Calculated properties

Y$_2$Pt$_4$SnGe$_3$ (#115)
functional: DFT-r2SCAN
spectral width of the indefinite-permittivity range: 0.00 eV
average interband contribution to Im(ε) in the 800–2500 nm range: 21

Pt$_5$Ge$_2$ (#15)
functional: DFT-r2SCAN
spectral width of the indefinite-permittivity range: 0.00 eV
average interband contribution to Im(ε) in the 800–2500 nm range: 51

ScGe$_2$ (#63)
functional: DFT-r2SCAN
spectral width of the indefinite-permittivity range: 0.00 eV
average interband contribution to Im(ε) in the 800–2500 nm range: 37

Ca$_2$RhPd$_3$As$_4$ (#115)
functional: DFT-r2SCAN
spectral width of the indefinite-permittivity range: 0.00 eV
average interband contribution to Im(ε) in the 800–2500 nm range: 37

La$_2$RhPt$_3$Sn$_4$ (#115)
functional: DFT-r2SCAN
spectral width of the indefinite-permittivity range: 0.00 eV
average interband contribution to Im(ε) in the 800–2500 nm range: 32

LaAgSn$_2$ (#129)
functional: DFT-r2SCAN
spectral width of the indefinite-permittivity range: 0.00 eV
average interband contribution to Im(ε) in the 800–2500 nm range: 41

Y$_8$GaTe$_4$Se$_3$ (#166)
functional: r²SCAN+rVV10
spectral width of the indefinite-permittivity range: 0.26 eV
average interband contribution to Im(ε) in the 800–2500 nm range: 15

Au$_7$GaGe$_2$ (#65)
functional: DFT-r2SCAN
spectral width of the indefinite-permittivity range: 0.00 eV
average interband contribution to Im(ε) in the 800–2500 nm range: 36